First-principles data

reaction Ru(cymene)* → Ru(cyclo[C(CH(CH2)(CH3))CHCHC(CH3)CHCH])* + H* on Ru(10-15), cymene: p-cymene by harmonic transition-state theory on rev-vdW-DF2 (remark: this method missed its lab check on barriers; an adsorbate's ring lies on the surface, and has nearly left its metal) -> log₁₀ of the forward rate constant k_f (s⁻¹) at 200 °C 9.9, log₁₀ of the forward rate constant k_f (s⁻¹) at 300 °C 10.4, log₁₀ of the forward rate constant k_f (s⁻¹) at 400 °C 10.9
reaction CHCHCHCHCCHCH* + O* → CHCHCCHCHCHC* + OH* on the Rh(100) surface by harmonic transition-state theory on rev-vdW-DF2 (remark: this method missed its lab check on barriers) -> lg(k_f/s⁻¹) at 200 °C, site-normalised, unit coverages 4.5, lg(k_f/s⁻¹) at 300 °C, site-normalised, unit coverages 5.9, lg(k_f/s⁻¹) at 400 °C, site-normalised, unit coverages 6.9, log10(k_rev/s⁻¹) at 300 °C, per site at unit coverages 3.7
HfH(NH)* dissociation into HfH* and NH* on the Hf/N-terminated HfN(100) surface by harmonic transition-state theory on RPBE//rev-vdW-DF2 -> log₁₀ of the forward rate constant k_f (s⁻¹) at 200 °C -12.9, log₁₀ of the forward rate constant k_f (s⁻¹) at 300 °C -8.5, log₁₀ of the forward rate constant k_f (s⁻¹) at 400 °C -5.3, log10(k_rev/s⁻¹) at 300 °C, per site at unit coverages 9.0
CH₃C(CH₃)NCHCHN* → CH₃C(CH₂)NCHCHN* + H* on the Al-terminated NiAl(100) surface by harmonic transition-state theory on optB88-vdW//rev-vdW-DF2 (remark: the same calculation in rev-vdW-DF2 missed its lab check on barriers) -> log₁₀ of the forward rate constant k_f (s⁻¹) at 200 °C 2.8, log₁₀ of the forward rate constant k_f (s⁻¹) at 300 °C 4.7, log₁₀ of the forward rate constant k_f (s⁻¹) at 400 °C 6.0, log10(k_rev/s⁻¹) at 300 °C, per site at unit coverages -1.4
CH₃CH(CH₃)NCCH₃* dissociation to CH₃CH(CH₂)NCCH₃* + H* on the CoSi₂(110) surface exposing both Co and Si by harmonic transition-state theory on rev-vdW-DF2 (remark: this method missed its lab check on barriers) -> log₁₀ of the forward rate constant k_f (s⁻¹) at 200 °C 4.8, log₁₀ of the forward rate constant k_f (s⁻¹) at 300 °C 6.2, log₁₀ of the forward rate constant k_f (s⁻¹) at 400 °C 7.2, log10(k_rev/s⁻¹) at 300 °C, per site at unit coverages 8.1
reaction MoH2Cp2* → MoHCp2* + H* on Mo(110) by harmonic transition-state theory on r2SCAN+rVV10//rev-vdW-DF2 (remark: the same calculation in rev-vdW-DF2 missed its lab check on barriers; an adsorbate's ring lies on the surface, and has nearly left its metal; it probably has a faster way to split) -> log₁₀ of the forward rate constant k_f (s⁻¹) at 200 °C 11.9, log₁₀ of the forward rate constant k_f (s⁻¹) at 300 °C 12.1, log₁₀ of the forward rate constant k_f (s⁻¹) at 400 °C 12.3, log10(k_rev/s⁻¹) at 300 °C, per site at unit coverages 9.9
CHCCCO* → CHCC* + CO* on Ir(100) by harmonic transition-state theory on RPBE//rev-vdW-DF2 -> log₁₀ of the forward rate constant k_f (s⁻¹) at 200 °C 8.8, log₁₀ of the forward rate constant k_f (s⁻¹) at 300 °C 9.6, log₁₀ of the forward rate constant k_f (s⁻¹) at 400 °C 10.2, log10(k_rev/s⁻¹) at 300 °C, per site at unit coverages 2.5
the reaction H2* + Br* → HBr* + H* on Al-terminated D023-ZrAl3(110) by harmonic transition-state theory on r2SCAN+rVV10//rev-vdW-DF2 (remark: the same calculation in rev-vdW-DF2 missed its lab check on barriers; the saddle has no imaginary mode on a rigid slab) -> lg(k_f/s⁻¹) at 200 °C, site-normalised, unit coverages -6.6, lg(k_f/s⁻¹) at 300 °C, site-normalised, unit coverages -3.8, lg(k_f/s⁻¹) at 400 °C, site-normalised, unit coverages -1.8, log10(k_rev/s⁻¹) at 300 °C, per site at unit coverages 11.1
reaction HfBr4* + Si* → HfBr3* + SiBr* on Si-terminated HfSi(210) (axes b < c < a) by harmonic transition-state theory on rev-vdW-DF2 (remark: this method missed its lab check on barriers) -> lg(k_f/s⁻¹) at 200 °C, site-normalised, unit coverages -1.4, lg(k_f/s⁻¹) at 300 °C, site-normalised, unit coverages 1.0, lg(k_f/s⁻¹) at 400 °C, site-normalised, unit coverages 2.7, log10(k_rev/s⁻¹) at 300 °C, per site at unit coverages 3.8
reaction AlI3* → AlI2* + I* on Al-terminated θ-CuAl2(001) precovered with 3.8 (Cp) per nm², simulation cell of 1.83 nm² in the surface plane by harmonic transition-state theory on RPBE//rev-vdW-DF2 (remark: the surface itself rearranges; the search may have missed a lower arrangement of the layer; no saddle, and the path may rise further; may be too fast, as any rise to the separated fragments isn't counted) -> log₁₀ of the forward rate constant k_f (s⁻¹) at 200 °C -12.0, log₁₀ of the forward rate constant k_f (s⁻¹) at 300 °C -7.8, log₁₀ of the forward rate constant k_f (s⁻¹) at 400 °C -4.8
the reaction CHCHNH* → CHCHN* + H* on Ni/Si-terminated NiSi(010) (axes b < a < c) by harmonic transition-state theory on r2SCAN+rVV10//rev-vdW-DF2 (remark: the same calculation in rev-vdW-DF2 missed its lab check on barriers) -> log₁₀ of the forward rate constant k_f (s⁻¹) at 200 °C 1.6, log₁₀ of the forward rate constant k_f (s⁻¹) at 300 °C 3.6, log₁₀ of the forward rate constant k_f (s⁻¹) at 400 °C 5.0, log10(k_rev/s⁻¹) at 300 °C, per site at unit coverages 4.4
MoBr₄* + SiCl₃* → MoBr₃* + SiBrCl₃* over the Si-terminated (101̄1) surface of the hexagonal polymorph of MoSi₂ by harmonic transition-state theory on r2SCAN+rVV10//rev-vdW-DF2 (remark: the same calculation in rev-vdW-DF2 missed its lab check on barriers; the surface itself rearranges) -> lg(k_f/s⁻¹) at 200 °C, site-normalised, unit coverages -8.3, lg(k_f/s⁻¹) at 300 °C, site-normalised, unit coverages -4.7, lg(k_f/s⁻¹) at 400 °C, site-normalised, unit coverages -2.1, log10(k_rev/s⁻¹) at 300 °C, per site at unit coverages -1.4
the reaction SiCl4* → SiCl3* + Cl* on Si-terminated NiSi2(111) precovered with 1.7 PF3 per nm², 1.15 nm² cell by harmonic transition-state theory on r2SCAN+rVV10//rev-vdW-DF2 (remark: the same calculation in rev-vdW-DF2 missed its lab check on clean surfaces' barriers; only an estimate, as no saddle converged; may be too fast, as any rise to the separated fragments isn't counted) -> log₁₀ of the forward rate constant k_f (s⁻¹) at 200 °C 5.7, log₁₀ of the forward rate constant k_f (s⁻¹) at 300 °C 6.8, log₁₀ of the forward rate constant k_f (s⁻¹) at 400 °C 7.6
adsorbed CH₃N(CH₂)CH₂ splitting into adsorbed CH₂NCH₂ and CH₃ on the η2-CuAl(001) slab (Al/Cu-terminated, axes b < c < a) by harmonic transition-state theory on RPBE//rev-vdW-DF2 (remark: a stray imaginary mode, so a lower structure may lie near) -> log₁₀ of the forward rate constant k_f (s⁻¹) at 200 °C -3.3, log₁₀ of the forward rate constant k_f (s⁻¹) at 300 °C -0.2, log₁₀ of the forward rate constant k_f (s⁻¹) at 400 °C 2.1, log10(k_rev/s⁻¹) at 300 °C, per site at unit coverages -6.6
Si₃H₈(ads) → SiH₃SiH₂(ads) + SiH₃(ads) on Si-terminated WSi₂(112) (tetragonal phase) precovered with 4.8×10¹⁴ CH₃ per cm², simulation cell of 1.24 nm² in the surface plane by harmonic transition-state theory on rev-vdW-DF2 (remark: this method missed its lab check on clean surfaces' barriers; the barrier may be too high, as the path starts above the reactants' lowest state; the layer rearranges into a higher form than its reference, and a lower one may exist; DFT didn't follow the whole path) -> log₁₀ of the forward rate constant k_f (s⁻¹) at 200 °C -6.0, log₁₀ of the forward rate constant k_f (s⁻¹) at 300 °C -2.9, log₁₀ of the forward rate constant k_f (s⁻¹) at 400 °C -0.8, common logarithm of the reaction probability per surface collision from the gas phase at 300 °C, layer blocking not included -17.0
reaction Ta(CH₃)₃Cl₂* → Ta(CH₃)₂Cl₂* + CH₃* on Si-terminated TaSi₂(101̄2) precovered with 3.9 N(CH₃)₂ per nm², simulation cell of 1.53 nm² in the surface plane by harmonic transition-state theory on optB88-vdW//rev-vdW-DF2 (remark: the same calculation in rev-vdW-DF2 missed its lab check on clean surfaces' barriers; the layer rearranges into a higher form than its reference, and a lower one may exist; getting through the layer probably has a higher barrier; may be too fast, as any rise to the separated fragments isn't counted) -> log₁₀ of the forward rate constant k_f (s⁻¹) at 200 °C -18.7, log₁₀ of the forward rate constant k_f (s⁻¹) at 300 °C -14.0, log₁₀ of the forward rate constant k_f (s⁻¹) at 400 °C -10.8, common logarithm of the reaction probability per surface collision from the gas phase at 300 °C, layer blocking not included -25.8
the reaction AlH2(Me-amd)* → AlH2* + Me-amd* on Cu(111), Me-amd: N,N'-dimethylacetamidinate by harmonic transition-state theory on optB88-vdW//rev-vdW-DF2 (remark: the same calculation in rev-vdW-DF2 missed its lab check on barriers; DFT didn't follow the whole path) -> log₁₀ of the forward rate constant k_f (s⁻¹) at 200 °C 6.6, log₁₀ of the forward rate constant k_f (s⁻¹) at 300 °C 7.8, log₁₀ of the forward rate constant k_f (s⁻¹) at 400 °C 8.6, log10 γ at 300 °C, γ = reaction probability per gas-surface collision -1.7
the reaction OC(O)CHC(O)O* → OC(O)CC(O)O* + H* on Pt(111) by harmonic transition-state theory on r2SCAN+rVV10//rev-vdW-DF2 (remark: the same calculation in rev-vdW-DF2 missed its lab check on barriers) -> log₁₀ of the forward rate constant k_f (s⁻¹) at 200 °C 5.4, log₁₀ of the forward rate constant k_f (s⁻¹) at 300 °C 6.8, log₁₀ of the forward rate constant k_f (s⁻¹) at 400 °C 7.9, log10(k_rev/s⁻¹) at 300 °C, per site at unit coverages 6.3
CHOH(ads) → CH(ads) + OH(ads) on ScSi(010) (Sc/Si termination, cell axes c < a < b) by harmonic transition-state theory on r2SCAN+rVV10//rev-vdW-DF2 (remark: the same calculation in rev-vdW-DF2 missed its lab check on barriers) -> log₁₀ of the forward rate constant k_f (s⁻¹) at 200 °C 12.1, log₁₀ of the forward rate constant k_f (s⁻¹) at 300 °C 12.3, log₁₀ of the forward rate constant k_f (s⁻¹) at 400 °C 12.5, log10(k_rev/s⁻¹) at 300 °C, per site at unit coverages -8.6
the reaction Ti(N(CH3)2)2Cl2* → Ti(CH3NCH2)(N(CH3)2)Cl2* + H* on Si-terminated C54-TiSi2(111) precovered with 3.7 N(CH3)2 per nm², 1.36 nm² cell by harmonic transition-state theory on r2SCAN+rVV10//rev-vdW-DF2 (remark: the same calculation in rev-vdW-DF2 missed its lab check on clean surfaces' barriers; may be too fast, as any rise to the separated fragments isn't counted) -> log₁₀ of the forward rate constant k_f (s⁻¹) at 200 °C -3.7, log₁₀ of the forward rate constant k_f (s⁻¹) at 300 °C -0.9, log₁₀ of the forward rate constant k_f (s⁻¹) at 400 °C 1.0, common logarithm of the reaction probability per surface collision from the gas phase at 300 °C, layer blocking not included -14.2
*TiF₄ + *H → *TiF₃ + *HF on the mixed Si/Ti-terminated Ti₅Si₃(0001) surface by harmonic transition-state theory on rev-vdW-DF2 (remark: this method missed its lab check on barriers; the program warned about an electronic state) -> lg(k_f/s⁻¹) at 200 °C, site-normalised, unit coverages -16.5, lg(k_f/s⁻¹) at 300 °C, site-normalised, unit coverages -11.3, lg(k_f/s⁻¹) at 400 °C, site-normalised, unit coverages -7.7, log10(k_rev/s⁻¹) at 300 °C, per site at unit coverages 7.0
reaction RuF₅* → RuF₄* + F* on Al-terminated RuAl(100) precovered with 2.8 CH₃CH(CH₂)CH₃ per nm², simulation cell of 1.07 nm² in the surface plane by harmonic transition-state theory on RPBE//rev-vdW-DF2 (remark: it may split as it lands; may be too fast, as any rise to the separated fragments isn't counted) -> log₁₀ of the forward rate constant k_f (s⁻¹) at 200 °C 5.6, log₁₀ of the forward rate constant k_f (s⁻¹) at 300 °C 6.9, log₁₀ of the forward rate constant k_f (s⁻¹) at 400 °C 7.9
the reaction Si2Cl6* → 2 SiCl3* on Si-terminated IrSi(011) (axes b < a < c) precovered with 5.1 F per nm², 1.57 nm² cell by harmonic transition-state theory on rev-vdW-DF2 (remark: this method missed its lab check on clean surfaces' barriers; only an estimate, as no saddle converged; may be too fast, as any rise to the separated fragments isn't counted) -> log₁₀ of the forward rate constant k_f (s⁻¹) at 200 °C -13.3, log₁₀ of the forward rate constant k_f (s⁻¹) at 300 °C -8.7, log₁₀ of the forward rate constant k_f (s⁻¹) at 400 °C -5.5, common logarithm of the reaction probability per surface collision from the gas phase at 300 °C, layer blocking not included -21.9
reaction AlH3(N(CH3)3)* → AlH3* + N(CH3)3* on Al/Co-terminated CoAl(110) precovered with 3.3 PF3 per nm², simulation cell of 0.91 nm² in the surface plane by harmonic transition-state theory on r2SCAN+rVV10//rev-vdW-DF2 (remark: the same calculation in rev-vdW-DF2 missed its lab check on clean surfaces' barriers; no saddle, and the path may rise further; the slab's lower magnetic state isn't used; may be too fast, as any rise to the separated fragments isn't counted) -> log₁₀ of the forward rate constant k_f (s⁻¹) at 200 °C 2.7, log₁₀ of the forward rate constant k_f (s⁻¹) at 300 °C 4.8, log₁₀ of the forward rate constant k_f (s⁻¹) at 400 °C 6.3, common logarithm of the reaction probability per surface collision from the gas phase at 300 °C, layer blocking not included 0.0